{"compound": "CsReC2", "space_group": "Fd-3m", "method": "PBE", "crystallographic density Dx [g/cc]": 6.62, "energy relative to competing phases [meV atom⁻¹]": 473, "E_coh [eV atom⁻¹]": 5.63, "density of states at the Fermi level [per eV per atom]": 0.20}
{"compound": "orthorhombic tungsten aluminum boride (WAlB)", "space_group": "Cmcm, #63", "method": "r2SCAN", "crystallographic density Dx [g/cc]": 10.64, "E_coh [eV atom⁻¹]": 6.24, "density of states at the Fermi level [per eV per atom]": 0.189}